We ran DFT (r2SCAN) on La3Ga5O12 (space group Ia-3d) and found that its magnetic moment is 0.00 μ_B/atom.
When NaCu4O5 (space group I4/m) is calculated with DFT (PBEsol), the magnetic moment is 0.00 μ_B/atom.
We ran DFT (r2SCAN) on AgF2 (space group I4/mcm) and found that its magnetic moment is 0.00 μ_B/atom.
We ran DFT (r2SCAN) on CsCdAl$_2$As$_3$ (space group Ama2, #40) and found that its magnetic moment is 0.00 μ_B/atom.
We ran DFT (PBEsol) on Y3O2 (space group P63/mmc) and found that its magnetic moment is 0.00 μ_B/atom.
When Mg$_3$Si$_4$O$_{10}$Cl$_2$ (space group C2/m, #12) is calculated with r2SCAN+U+rVV10, the magnetic moment is 0.00 μ_B/atom.
We ran hybrid DFT (HSE06) on johachidolite (CaAlB$_3$O$_7$) and found that its magnetic moment is 0.00 μ_B/atom.
We ran vdW-DF3-opt2 on Tl$_2$GeS$_2$ (space group P$\bar{3}$m1, #164) and found that its magnetic moment is 0.00 μ_B/atom.
We ran hybrid DFT (HSE06) on Cs$_3$LuH$_6$ (space group P$\bar{1}$, #2) and found that its magnetic moment is 0.00 μ_B/atom.
When Mo2B9P13 (space group R3m) is calculated with DFT (r2SCAN), the magnetic moment is 0.00 μ_B/atom.
We ran r2SCAN+rVV10 on rhombohedral CsGeCl$_3$ (space group R3m, #160) and found that its magnetic moment is 0.00 μ_B/atom.
We ran r2SCAN+rVV10 on ThCo (space group Cmcm, #63) and found that its magnetic moment is 0.00 μ_B/atom.
We ran DFT (r2SCAN) on InTi$_4$S$_8$ (space group R$\bar{3}$m, #166) and found that its magnetic moment is 0.00 μ_B/atom.
We ran r2SCAN+U+rVV10 on Cd2In2Se5 (space group R3m) and found that its magnetic moment is 0.00 μ_B/atom.
When LaFe$_3$ (space group Cmcm, #63) is calculated with DFT (r2SCAN), the magnetic moment is 0.00 μ_B/atom.
When TlSc3S5 (space group P21/m) is calculated with r2SCAN+rVV10, the magnetic moment is 0.00 μ_B/atom.
We ran r2SCAN+U on Ni$_2$MoO$_6$ (space group P$\bar{3}$1m, #162) and found that its magnetic moment is 0.00 μ_B/atom.
When LaAl$_3$C$_3$ (space group P6$_3$/mmc, #194) is calculated with DFT (r2SCAN), the magnetic moment is 0.00 μ_B/atom.
We ran DFT (r2SCAN) on CsScGaThTe2 (space group P3m1) (remark: the magnetic order is undecided) and found that its magnetic moment is 0.00 μ_B/atom.
We ran DFT (r2SCAN) on RbSc$_3$Ta$_2$Te$_2$O$_{16}$ (space group P2/c, #13) and found that its magnetic moment is 0.00 μ_B/atom.
When CsNb$_3$O$_6$ (space group R$\bar{3}$c, #167) is calculated with r2SCAN+rVV10, the magnetic moment is 0.00 μ_B/atom.
We ran hybrid DFT (HSE06) on Nd$_2$MgGeO$_6$ (space group P2$_1$/c, #14) (remark: 4f moments left out) and found that its magnetic moment is 0.00 μ_B/atom.
When BaLaZn$_3$ (space group Cmcm, #63) is calculated with r2SCAN+rVV10, the magnetic moment is 0.00 μ_B/atom.
We ran DFT (r2SCAN) on CdIn2SiN4 (space group Pmn21) and found that its magnetic moment is 0.00 μ_B/atom.